DFT results

Formula & Symmetry & System & Theory & Result & observed \\
\hline
Au2Zn2Al & Cmc21, no. 36 & - & HSE12 & density of states within about 0.2 eV of the Fermi level 0.169 states/eV per atom & - \\
CuAuO2 & P63/mmc, no. 194 & - & PBEsol & density of states within about 0.2 eV of the Fermi level 0.812 states/eV per atom; spin polarisation near the Fermi level 5.78 %; largest spin moment on one atom 0.457 μB & - \\
Ta2CN & P-6m2, no. 187 & - & HSE06 & density of states within about 0.2 eV of the Fermi level 0.392 states/eV per atom; mean Fermi velocity 5.537 10⁵ m/s & - \\
Zr2TiNbN4 & P4mm & - & vdW-DF3-opt2 & density of states within about 0.2 eV of the Fermi level 0.370 states/eV per atom & - \\
LaRhNiSnAs & P4/nmm & (100) surface, 6.4 Å film & HSEsol & density of states within about 0.2 eV of the Fermi level 0.590 states/eV per atom & - \\
BaScSi & P4/nmm, no. 129 & - & HSEsol & density of states within about 0.2 eV of the Fermi level 0.630 states/eV per atom & - \\
AgSn4Se5 & I4/m, no. 87 & (1 0 0) face, film 9.2 angstroms in thickness & r²SCAN+D3(BJ)+SOC & density of states within about 0.2 eV of the Fermi level 0.301 states/eV per atom & - \\
AuAgIn & I4mm, no. 107 & - & optB86b-vdW & density of states within about 0.2 eV of the Fermi level 0.305 states/eV per atom; mean Fermi velocity 11.41 10⁵ m/s & - \\
Hf5TaFe4 & P4/mmm, no. 123 & (1 0 1) face, film 9.2 angstroms in thickness & PBEsol & density of states within about 0.2 eV of the Fermi level 0.808 states/eV per atom & - \\
La3AuAg3 & Imm2, no. 44 & (1 0 0) face, film 7.4 angstroms in thickness & r2SCAN & density of states within about 0.2 eV of the Fermi level 0.834 states/eV per atom & - \\
CePd2Si2 & I4/mmm, no. 139 & - & HSE06 & density of states within about 0.2 eV of the Fermi level 0.390 states/eV per atom; spin polarisation near the Fermi level -0.76 %; largest spin moment on one atom 0.960 μB & ordered moment = 0.62 μB (ThCr2Si2 type, for Ce, neutron diffraction) \\
ScCr2Te4 & C2/m & (001) surface, 6.1 Å film & PBEsol & density of states within about 0.2 eV of the Fermi level 0.834 states/eV per atom; spin polarisation near the Fermi level 8.20 %; largest spin moment on one atom 0.895 μB & - \\